According to PBEsol, Al6 Ni3 Pt2 Ti1 (Amm2, No. 38) has a density of states within about 0.4 eV of the Fermi energy of 0.473 states/eV per atom.